crystal & space group & method & volume per atom [Å³ per atom] \\
\hline
RbCuMgS2 & I-4m2 & DFT (r2SCAN) & 22.2 \\
Al$_{8}$Fe$_{4}$Ni & R$\bar{3}$m & DFT (r2SCAN) & 14.8 \\